First-principles data

Task: estimate the r²SCAN on r²SCAN+rVV10 geometries result for 2H-MoSe2 (P63/mmc) substitutionally doped with bromine to 3.2×10²⁰ cm⁻³ (1% of the selenium sites) (bulk layered host at its undoped r2SCAN+rVV10 lattice constants, regularly spaced neutral dopants, without spin-orbit effects) (remark: the same calculation in HSE06 missed its lab check).
Answer: theoretical doped-minus-undoped band gap difference using the host-like band edges -0.034 eV

Q: What does TASK on r²SCAN geometries give for W-doped anatase TiO2 (I41/amd) with 6.25% of the Ti sites substituted (1.8×10²¹ cm⁻³) (periodic neutral impurities, r2SCAN lattice of the undoped host, spin-orbit coupling neglected) (remark: the same calculation in HSE06 missed its lab check)?
A: The theoretical doped-minus-undoped band gap difference using the host-like band edges is 0.024 eV.

Task: estimate the TASK on r²SCAN geometries result for AlP:S (F-43m, [S] = 1.5×10²¹ cm⁻³, 6.25% of the P sublattice) (periodic neutral impurities, r2SCAN lattice of the undoped host, spin-orbit coupling neglected) (remark: the same calculation in HSE06 missed its lab check).
Answer: theoretical doped-minus-undoped band gap difference using the host-like band edges -0.007 eV

Task: estimate the LAK on r²SCAN geometries result for Te-doped GaP (F-43m, 3.9×10²⁰ cm⁻³, 1.56% of P sites substituted) (periodic neutral impurities, r2SCAN lattice of the undoped host, spin-orbit coupling neglected) (remark: the same calculation in HSE06 missed its lab check).
Answer: theoretical doped-minus-undoped band gap difference using the host-like band edges -0.023 eV

Q: What does HSE06 on r²SCAN geometries give for Ia-3 In2O3 with 9.5×10²⁰ Br atoms/cm³ occupying 2.08% of the O positions (periodic neutral impurities, r2SCAN lattice of the undoped host, spin-orbit coupling neglected) (remark: this method missed its lab check)?
A: The theoretical doped-minus-undoped band gap difference using the host-like band edges is -0.076 eV.

Task: estimate the HSE06 on r²SCAN geometries result for GaAlAs2 (P-4m2) with Be on 12.5% of the Ga sites (1.4×10²¹ cm⁻³) (ordered alloy, periodic array of neutral dopants, at the undoped r2SCAN lattice, no spin-orbit coupling) (remark: this method missed its lab check).
Answer: theoretical doped-minus-undoped band gap difference using the host-like band edges 0.045 eV

Q: What does r2SCAN meta-GGA give for Si:Pb (Fd-3m, [Pb] = 3.9×10²⁰ cm⁻³, 0.781% of Si sites) (periodic neutral impurities, r2SCAN lattice of the undoped host, spin-orbit coupling neglected) (remark: the same calculation in HSE06 missed its lab check)?
A: The theoretical doped-minus-undoped band gap difference using the host-like band edges is -0.041 eV.

Q: What does LAK on r²SCAN geometries give for cubic SrTiO3 (Pm-3m) with a 1.23% Cl fraction on the O sublattice (6.2×10²⁰ cm⁻³) (periodic neutral impurities, r2SCAN lattice of the undoped host, spin-orbit coupling neglected) (remark: the same calculation in HSE06 missed its lab check; forms that distort the whole host were lower)?
A: The theoretical doped-minus-undoped band gap difference using the host-like band edges is 0.064 eV.

Q: What does LAK on r²SCAN geometries give for Si-doped BAs (F-43m, 5.7×10²⁰ cm⁻³, 1.56% of B sites substituted) (periodic neutral impurities, r2SCAN lattice of the undoped host, spin-orbit coupling neglected) (remark: the same calculation in HSE06 missed its lab check)?
A: The theoretical doped-minus-undoped band gap difference using the host-like band edges is -0.047 eV.

Task: estimate the LAK on r²SCAN geometries result for heavily O-doped InN (P6₃mc) at a doping level of 4.5×10²⁰ cm⁻³ (1.39% of N replaced) (periodic neutral impurities, r2SCAN lattice of the undoped host, spin-orbit coupling neglected) (remark: the same calculation in HSE06 missed its lab check).
Answer: theoretical doped-minus-undoped band gap difference using the host-like band edges -0.031 eV

Task: estimate the TASK on r²SCAN geometries result for InGaZnO4 (R3m) with La on 11.1% of the Zn sites (1.4×10²¹ cm⁻³) (crystal with Ga and Zn in separate layers, periodic array of neutral dopants, at the undoped r2SCAN lattice, no spin-orbit coupling) (remark: the same calculation in HSE06 missed its lab check).
Answer: theoretical doped-minus-undoped band gap difference using the host-like band edges 0.185 eV

Task: estimate the r2SCAN meta-GGA result for MgZnO2 (Pmc21) with Sb on 3.12% of the Zn sites (6.6×10²⁰ cm⁻³) (ordered alloy, periodic array of neutral dopants, at the undoped r2SCAN lattice, site symmetry m, no spin-orbit coupling) (remark: the same calculation in HSE06 missed its lab check; another form is close in energy, and other methods may prefer it).
Answer: theoretical doped-minus-undoped band gap difference using the host-like band edges 0.241 eV

Task: estimate the TASK on r²SCAN geometries result for cubic SrTiO3 (Pm-3m) with Y on 6.25% of the Sr sites (1.0×10²¹ cm⁻³) (periodic array of neutral dopants, at the undoped r2SCAN lattice, no spin-orbit coupling) (remark: the same calculation in HSE06 missed its lab check; forms that distort the whole host were lower).
Answer: theoretical doped-minus-undoped band gap difference using the host-like band edges 0.118 eV

Q: What does r2SCAN meta-GGA give for Ge-doped BP (F-43m, 6.7×10²⁰ cm⁻³, 1.56% of P sites substituted) (periodic neutral impurities, r2SCAN lattice of the undoped host, spin-orbit coupling neglected) (remark: the same calculation in HSE06 missed its lab check)?
A: The theoretical doped-minus-undoped band gap difference using the host-like band edges is -0.094 eV.

Task: estimate the LAK on r²SCAN geometries result for InGaZnO4 (R3m) with Tl on 6.25% of the Zn sites (7.7×10²⁰ cm⁻³) (crystal with Ga and Zn in separate layers, periodic array of neutral dopants, at the undoped r2SCAN lattice, no spin-orbit coupling) (remark: the same calculation in HSE06 missed its lab check).
Answer: theoretical doped-minus-undoped band gap difference using the host-like band edges -0.140 eV

Task: estimate the TASK on r²SCAN+rVV10 geometries result for Br-substituted 2H-WSe2 (P63/mmc, 6.25% of the Se sublattice, 2.0×10²¹ dopants/cm³) (bulk layered host at its undoped r2SCAN+rVV10 lattice constants, regularly spaced neutral dopants, without spin-orbit effects) (remark: the same calculation in HSE06 missed its lab check).
Answer: theoretical doped-minus-undoped band gap difference using the host-like band edges -0.141 eV

Task: estimate the LAK on r²SCAN geometries result for CdTe (F-43m) with P on 6.25% of the Te sites (9.0×10²⁰ cm⁻³) (periodic array of neutral dopants, at the undoped r2SCAN+rVV10 lattice, no spin-orbit coupling) (remark: the same calculation in HSE06 missed its lab check).
Answer: theoretical doped-minus-undoped band gap difference using the host-like band edges -0.048 eV

Task: estimate the r2SCAN meta-GGA result for AlP:Cd (F-43m, [Cd] = 1.5×10²¹ cm⁻³, 6.25% of the Al sublattice) (periodic neutral impurities, r2SCAN lattice of the undoped host, spin-orbit coupling neglected) (remark: the same calculation in HSE06 missed its lab check).
Answer: theoretical doped-minus-undoped band gap difference using the host-like band edges -0.106 eV

Task: estimate the LAK on r²SCAN+rVV10 geometries result for HfS2 (P-3m1) with V on 2.08% of the Hf sites (3.1×10²⁰ cm⁻³) (bulk layered crystal, periodic array of neutral dopants, at the undoped r2SCAN+rVV10 lattice, no spin-orbit coupling) (remark: not checked against measurements; other states lie between the host-like edges).
Answer: theoretical doped-minus-undoped band gap difference using the host-like band edges 0.013 eV

Task: estimate the HSE06 on r²SCAN geometries result for Ia-3 In2O3 with 9.5×10²⁰ Se atoms/cm³ occupying 2.08% of the O positions (periodic neutral impurities, r2SCAN lattice of the undoped host, spin-orbit coupling neglected) (remark: this method missed its lab check; other states lie between the host-like edges).
Answer: theoretical doped-minus-undoped band gap difference using the host-like band edges 0.075 eV

Q: What does TASK on r²SCAN geometries give for Ga-doped InP (F-43m, 3.1×10²⁰ cm⁻³, 1.56% of In sites substituted) (periodic dopant array, charge state q = 0, cell fixed to the undoped r2SCAN+rVV10 lattice, no SOC) (remark: the same calculation in HSE06 missed its lab check)?
A: The theoretical doped-minus-undoped band gap difference using the host-like band edges is -0.017 eV.

Task: estimate the LAK on r²SCAN geometries result for Te-doped AlAs (F-43m, 6.8×10²⁰ cm⁻³, 3.12% of As sites substituted) (periodic neutral impurities, r2SCAN lattice of the undoped host, spin-orbit coupling neglected) (remark: the same calculation in HSE06 missed its lab check).
Answer: theoretical doped-minus-undoped band gap difference using the host-like band edges 0.001 eV

Task: estimate the LAK on r²SCAN geometries result for α-Ga2O3 (R-3c) with Cl on 1.04% of the O sites (6.5×10²⁰ cm⁻³) (periodic array of neutral dopants, at the undoped r2SCAN lattice, no spin-orbit coupling) (remark: the same calculation in HSE06 missed its lab check).
Answer: theoretical doped-minus-undoped band gap difference using the host-like band edges 0.019 eV

Q: What does r2SCAN meta-GGA give for orthorhombic Pmc2₁ MgZnO2 with Cl at 1.3×10²¹ cm⁻³ on 3.12% of O sites (ordered alloy, periodic array of neutral dopants, site beside 2 Mg and 2 Zn, at the undoped r2SCAN lattice, site symmetry m, no spin-orbit coupling) (remark: the same calculation in HSE06 missed its lab check; another form is close in energy, and other methods may prefer it)?
A: The theoretical doped-minus-undoped band gap difference using the host-like band edges is 0.054 eV.

Task: estimate the LAK on r²SCAN geometries result for Hg-doped InSb (F-43m, 4.5×10²⁰ cm⁻³, 3.12% of In sites substituted) (periodic dopant array, charge state q = 0, cell fixed to the undoped r2SCAN+rVV10 lattice, no SOC) (remark: the same calculation in HSE06 missed its lab check).
Answer: theoretical doped-minus-undoped band gap difference using the host-like band edges -0.066 eV

Task: estimate the r2SCAN meta-GGA result for GaN (P63mc) with Bi on 1.39% of the N sites (6.1×10²⁰ cm⁻³) (periodic array of neutral dopants, at the undoped r2SCAN lattice, no spin-orbit coupling) (remark: the same calculation in HSE06 missed its lab check; other states lie between the host-like edges).
Answer: theoretical doped-minus-undoped band gap difference using the host-like band edges 0.107 eV

Q: What does TASK on r²SCAN geometries give for GaAs (F-43m) with B on 1.56% of the Ga sites (3.4×10²⁰ cm⁻³) (periodic array of neutral dopants, at the undoped r2SCAN lattice, no spin-orbit coupling) (remark: the same calculation in HSE06 missed its lab check)?
A: The theoretical doped-minus-undoped band gap difference using the host-like band edges is -0.082 eV.

Task: estimate the r2SCAN meta-GGA result for heavily Pb-doped Si3Ge (P-4m2) with 1.04% substitution on the Si sublattice (3.8×10²⁰ cm⁻³) (ordered alloy host, neutral periodic dopants, site surrounded by 2 Si and 2 Ge, undoped r2SCAN lattice kept, Wyckoff site symmetry mm2, no SOC) (remark: the same calculation in HSE06 missed its lab check; another form is close in energy, and other methods may prefer it).
Answer: theoretical doped-minus-undoped band gap difference using the host-like band edges -0.033 eV

Task: estimate the r2SCAN meta-GGA result for C-doped InSb (F-43m, 2.3×10²⁰ cm⁻³, 1.56% of Sb sites substituted) (periodic dopant array, charge state q = 0, cell fixed to the undoped r2SCAN+rVV10 lattice, no SOC) (remark: the same calculation in HSE06 missed its lab check; the doped cell's gap is inverted).
Answer: theoretical doped-minus-undoped band gap difference using the host-like band edges -0.128 eV

Task: estimate the LAK on r²SCAN geometries result for Ge:S (Fd-3m, [S] = 3.4×10²⁰ cm⁻³, 0.781% of Ge sites) (periodically repeated neutral dopants, lattice constants fixed at the undoped r2SCAN values, no SOC, L-point conduction band edge) (remark: not checked against measurements; its carriers are neither clearly free nor bound).
Answer: theoretical doped-minus-undoped band gap difference using the host-like band edges 0.051 eV

Q: What does r2SCAN meta-GGA give for AlP:Mg (F-43m, [Mg] = 1.5×10²¹ cm⁻³, 6.25% of the Al sublattice) (periodic neutral impurities, r2SCAN lattice of the undoped host, spin-orbit coupling neglected) (remark: the same calculation in HSE06 missed its lab check)?
A: The theoretical doped-minus-undoped band gap difference using the host-like band edges is -0.029 eV.

Task: estimate the TASK on r²SCAN geometries result for I-doped ZnSe (F-43m, 6.9×10²⁰ cm⁻³, 3.12% of Se sites substituted) (periodic neutral impurities, r2SCAN lattice of the undoped host, spin-orbit coupling neglected) (remark: the same calculation in HSE06 missed its lab check).
Answer: theoretical doped-minus-undoped band gap difference using the host-like band edges -0.012 eV